Simulation summary

Mg₂VN₃ (C2/c) | r2SCAN | formation energy per atom: -1.14 eV/atom
Ba₄SeS₂Te (Pmmm) | HSE06 | formation energy per atom: -2.19 eV/atom
Ca₂NF (Fd3̄m) | PBEsol+D3(BJ) (remark: doubtful: it includes the strain energy of another functional's geometry) | formation energy per atom: -2.25 eV/atom
Ca3Hf2PbO9 (P-3m1) | SevenNet-l3i5 (machine-learned potential) | formation energy per atom: -2.67 eV/atom